Calculated properties

Ti3PtAu2 (space group P4/mmm) / DFT-r2SCAN / density: 12.07 g/cm3 / mean nearest-neighbor separation: 2.779 angstrom / lattice parameter a: 3.291 angstrom / c-axis lattice parameter: 9.309 angstrom / average Ti-site bond length (first coordination sphere): 2.936 angstrom
MnGa2Al6 (space group P-62m), P-62m ordered phase, 67% dissimilar pairs / DFT-r2SCAN (remark: not the ground state; doubtful) / density: 4.390 g/cm3 / mean nearest-neighbor separation: 2.614 angstrom / lattice parameter a: 7.487 angstrom / c-axis lattice parameter: 5.552 angstrom